Calculated properties

- [B(OH)3] species in an aqueous medium, trigonal planar, singlet: ωB97M-V/SMD//B3LYP-D4 with no outer waters Wiberg bond order from B to hydroxide 0.99
- aqueous species B(OH)4⁻, tetrahedral, spin multiplicity 1: ωB97M-V/SMD//B3LYP-D4 with no outer waters Wiberg bond order from B to hydroxide 0.77